First-principles data

| Compound | Space group | System | Functional | OH adsorption energy (HSE06) [eV] |
|---|---|---|---|---|
| SrMo2O12As2(010) surface | P2_1/c | - | the study of adsorption in HSE06 (starting from r2SCAN's structures) | 2.01 |
| Pd7Se4 | P21212 | (001) surface | the study of adsorption in HSE06 (starting from r2SCAN's structures) | 1.20 |
| BiMnVO5 | P-1 | (100) surface | the study of adsorption in HSE06 (starting from r2SCAN's structures) | 0.68 |
| Gd2Ba2O5(110) surface | P4mm | - | the study of adsorption in HSE06 (starting from r2SCAN's structures) | 0.15 |